Computed values

| Compound | Symmetry | Theory | Result |
|---|---|---|---|
| SrPtTeO₆ | P312 | TM | hole mass (harmonic mean over directions) 3.203 m_e |
| BaSrIn₄O₈ | Pm | DFT (r2SCAN) | hole mass (harmonic mean over directions) 1.482 m_e; median energy of the optical transitions 8.730 eV; energy of mixing from BaIn2O4 and SrIn2O4 in the P21/m structure 6.190 meV/atom |